Simulation summary

Crystal	Symmetry	Case	Functional	Remark	Nearest-neighbor Te–Ge distance (4 Ge atoms) [Å]
diamond-cubic Ge	Fd-3m	Te on Ge's site, neutral	HSE06	from a small supercell, whose images affect the defect strongly	2.71